LDA run on PdTeSe (space group P3m1), neutral Pd-on-Se antisite, 27-atom cell finished: mean outward relaxation of the nearest neighbours around the defect = 0.029 Å, largest atomic shift in the host crystal = 0.258 Å
PBEsol run on PbSiC2 (space group P3m1, trigonal), neutral vacancy on the Pb sublattice (V_Pb) (site 2 of 3), 36 atoms per supercell finished: mean outward relaxation of the nearest neighbours around the defect = -0.076 Å, largest atomic shift in the host crystal = 0.156 Å
r2SCAN run on BaAg2TiS4 (space group I222, orthorhombic), neutral vacancy on the Ba sublattice (V_Ba), 32 atoms per supercell finished: mean outward relaxation of the nearest neighbours around the defect = 0.080 Å, largest atomic shift in the host crystal = 0.278 Å
rev-vdW-DF2 run on ordered W0.25Mo0.75Te2 (space group Imm2, orthorhombic), neutral W on the Mo site (W_Mo) (site 1 of 2), 24 atoms per supercell finished: mean outward relaxation of the nearest neighbours around the defect = 0.003 Å, largest atomic shift in the host crystal = 0.006 Å
PBEsol run on NaPt2Se3 (space group P63mc, hexagonal), neutral vacancy on the Se sublattice (V_Se) (site 1 of 2), 24 atoms per supercell finished: mean outward relaxation of the nearest neighbours around the defect = -0.178 Å, largest atomic shift in the host crystal = 0.488 Å
r2SCAN run on SnGe2SeTe2 (space group P3m1, trigonal), neutral vacancy on the Te sublattice (V_Te) (6-fold site), 24 atoms per supercell finished: mean outward relaxation of the nearest neighbours around the defect = -0.083 Å, largest atomic shift in the host crystal = 0.553 Å
PBEsol run on InGa2P2Sb (space group I-4m2), neutral Ga vacancy, 30-atom cell finished: mean outward relaxation of the nearest neighbours around the defect = -0.298 Å, largest atomic shift in the host crystal = 0.523 Å
PBE run on YAl2N3 (space group P-3m1), neutral Y vacancy, 24-atom cell finished: mean outward relaxation of the nearest neighbours around the defect = 0.083 Å, largest atomic shift in the host crystal = 0.096 Å
PBEsol run on Mg4SSe3 (space group Pm), neutral S vacancy, 32-atom cell finished: mean outward relaxation of the nearest neighbours around the defect = -0.203 Å, largest atomic shift in the host crystal = 0.325 Å
r2SCAN run on orthorhombic perovskite potassium metaniobate, neutral vacancy on the K sublattice (V_K), 30 atoms per supercell finished: mean outward relaxation of the nearest neighbours around the defect = 0.028 Å, largest atomic shift in the host crystal = 0.046 Å
r2SCAN run on Ba2ZnWO6 (space group Fm-3m), neutral Zn-on-W antisite, 40-atom cell finished: mean outward relaxation of the nearest neighbours around the defect = 0.138 Å, largest atomic shift in the host crystal = 0.138 Å
PBE run on SrPd2As2 (space group P4/nmm, tetragonal), neutral Pd on the As site (Pd_As) (5-fold site), 30 atoms per supercell finished: mean outward relaxation of the nearest neighbours around the defect = 0.249 Å, largest atomic shift in the host crystal = 0.323 Å
PBE run on scheelite-type CaZnF4, neutral vacancy on the Zn sublattice (V_Zn), 24 atoms per supercell finished: mean outward relaxation of the nearest neighbours around the defect = 0.503 Å, largest atomic shift in the host crystal = 0.914 Å
PBEsol run on orthorhombic perovskite barium metatitanate, neutral vacancy on the Ti sublattice (V_Ti), 30 atoms per supercell finished: mean outward relaxation of the nearest neighbours around the defect = 0.192 Å, largest atomic shift in the host crystal = 0.299 Å
PBEsol run on copper (Cu) (space group Fm-3m, cubic), neutral vacancy (V_Cu), 27 atoms per supercell finished: mean outward relaxation of the nearest neighbours around the defect = -0.024 Å, largest atomic shift in the host crystal = 0.024 Å
PBEsol run on Ge2SiN4 (space group R3m), neutral Si-on-Ge antisite (4-fold site), 28-atom cell finished: mean outward relaxation of the nearest neighbours around the defect = -0.067 Å, largest atomic shift in the host crystal = 0.076 Å
PBE run on ordered Mg0.75Zn0.25O (space group P-6m2, hexagonal), neutral vacancy on the Mg sublattice (V_Mg) (site 1 of 2), 32 atoms per supercell finished: mean outward relaxation of the nearest neighbours around the defect = 0.162 Å, largest atomic shift in the host crystal = 0.215 Å
PBEsol run on NaH6Al3Se2O14 (space group R-3m, rhombohedral), neutral vacancy on the H sublattice (V_H), 26 atoms per supercell finished: mean outward relaxation of the nearest neighbours around the defect = 0.179 Å, largest atomic shift in the host crystal = 0.206 Å
PBE run on A15 Nb3Pb, neutral Nb on the Pb site (Nb_Pb), 32 atoms per supercell finished: mean outward relaxation of the nearest neighbours around the defect = -0.054 Å, largest atomic shift in the host crystal = 0.055 Å
PBEsol run on MgCdZnS3 (space group P3m1, trigonal), neutral vacancy on the Zn sublattice (V_Zn), 24 atoms per supercell finished: mean outward relaxation of the nearest neighbours around the defect = 0.071 Å, largest atomic shift in the host crystal = 0.141 Å
r2SCAN run on K2SbNbO6 (space group Pmm2, orthorhombic), neutral vacancy on the Sb sublattice (V_Sb), 40 atoms per supercell finished: mean outward relaxation of the nearest neighbours around the defect = 0.099 Å, largest atomic shift in the host crystal = 0.173 Å
PBEsol run on Hg2Zn3S2Se3 (space group Cm, monoclinic), neutral vacancy on the Se sublattice (V_Se) (next to 1 Hg and 3 Zn), 30 atoms per supercell finished: mean outward relaxation of the nearest neighbours around the defect = -0.120 Å, largest atomic shift in the host crystal = 1.583 Å
PBEsol run on CaZn5O6 (space group P3m1, trigonal), neutral vacancy on the O sublattice (V_O) (site 2 of 6), 36 atoms per supercell finished: mean outward relaxation of the nearest neighbours around the defect = -0.184 Å, largest atomic shift in the host crystal = 0.332 Å
PBE run on HgCdSeTe (space group R3m), neutral Te vacancy, 28-atom cell finished: mean outward relaxation of the nearest neighbours around the defect = -0.430 Å, largest atomic shift in the host crystal = 0.830 Å
PBEsol run on MgB2TiO6 (space group R-3, rhombohedral), neutral vacancy on the B sublattice (V_B), 40 atoms per supercell finished: mean outward relaxation of the nearest neighbours around the defect = 0.284 Å, largest atomic shift in the host crystal = 0.284 Å
PBEsol run on WTiN2 (space group P-3m1), neutral N vacancy, 36-atom cell finished: mean outward relaxation of the nearest neighbours around the defect = 0.036 Å, largest atomic shift in the host crystal = 0.064 Å
PBEsol run on SnGeSi14 (space group P-42m), neutral Si vacancy (site 5 of 5), 32-atom cell finished: mean outward relaxation of the nearest neighbours around the defect = -0.181 Å, largest atomic shift in the host crystal = 0.196 Å
PBEsol run on Pb4SSe2Te (space group Pmm2, orthorhombic), neutral vacancy on the Se sublattice (V_Se) (site 2 of 2), 32 atoms per supercell finished: mean outward relaxation of the nearest neighbours around the defect = -0.094 Å, largest atomic shift in the host crystal = 0.222 Å
PBEsol run on Be2TaVB2 (space group P-6m2, hexagonal), neutral Ta on the Be site (Ta_Be), 24 atoms per supercell finished: mean outward relaxation of the nearest neighbours around the defect = 0.103 Å, largest atomic shift in the host crystal = 0.332 Å
PBEsol run on Heusler-type trimanganese silicide, neutral vacancy on the Mn sublattice (V_Mn) (next to 4 Mn and 4 Si), 32 atoms per supercell (remark: doubtful) finished: mean outward relaxation of the nearest neighbours around the defect = -0.112 Å, largest atomic shift in the host crystal = 0.157 Å
PBE run on Ba2PbSnO6 (space group C2/m), neutral Ba vacancy, 30-atom cell finished: mean outward relaxation of the nearest neighbours around the defect = 0.141 Å, largest atomic shift in the host crystal = 0.298 Å
PBE run on ScGa2AlO6 (space group R3, rhombohedral), neutral vacancy on the Al sublattice (V_Al), 40 atoms per supercell finished: mean outward relaxation of the nearest neighbours around the defect = 0.232 Å, largest atomic shift in the host crystal = 0.267 Å